Q: What does r²SCAN+D3(BJ) give for GeSSe [P3m1]?
A: The elastic constant C33 is 32.55 GPa and the elastic constant C44 is 9.92 GPa.

Task: estimate the DFT (r2SCAN) result for Al₃IrRu₄Ti₂ [P4mm] ((001) biaxial strain, ε = -2.4%) (remark: doubtful: the k-mesh, or the interpolation on it, may be too coarse).
Answer: density of states within about 0.2 eV of the Fermi level 0.406 states/eV per atom

Task: estimate the SCAN result for Ca6SiGeN2 [Fm-3m].
Answer: energy of formation -0.81 eV per atom

Task: estimate the DFT-PBEsol result for WMoSi [P3m1].
Answer: volume 14.8 Å³ per atom

Q: What does DFT-PBEsol give for CrCsF₃ [C2/m]?
A: The mean distance from the F site to its first shell of neighbours is 2.052 Å.

Q: What does DFT-PBE give for Ga3AlO6 [R3] (+3% biaxial strain in the (0001) plane)?
A: The lattice constant a is 5.151 Å, the lattice constant c is 13.26 Å, the density is 5.431 g/cm³, the mean distance to the nearest neighbour is 1.962 Å, the shortest distance from Ga to its first shell of neighbours is 1.976 Å and the longest distance from Ga to its first shell of neighbours is 2.154 Å.

Task: estimate the DFT-PBEsol result for Zn₃Mg₂O₅ [R3m] ((0001) biaxial strain, ε = +2.4%).
Answer: lattice constant a 3.304 Å, lattice constant c 38.67 Å, density 4.425 g/cm³, mean distance to the nearest neighbour 1.983 Å, shortest distance from O to its first shell of neighbours 1.979 Å and longest distance from O to its first shell of neighbours 2.003 Å

Task: estimate the DFT-PBEsol result for AgKO₂ [Cmcm].
Answer: static permittivity 6.7